Compound; Symmetry; System; Method; Remark; ²⁷Al isotropic hyperfine coupling constant [MHz]; ²⁷Al anisotropic hyperfine constant b (A∥ = a + 2b) [MHz]
α-aluminum(III) oxide; R3̄c, rhombohedral; V_Al–F_O pair, charge 0, spin 1, about C1 symmetry, nucleus: Al with 6 O at 1.84 to 2.00 Å, 1.87 Å from the atom with the most spin; PBEsol on HSE06 geometries; the isotropic part lacks core polarization; -8.34; 0.40
AlN (aluminium nitride); -; Cl_N defect, charge +1, spin 1/2, about Cs symmetry, nucleus: Al with 4 N at 1.90 to 1.93 Å and 1 Al at 2.59 Å, 2.59 Å from the atom with the most spin, mean of 2 alike; r2SCAN on HSE06 geometries; the isotropic part lacks core polarization; 6.45; 9.04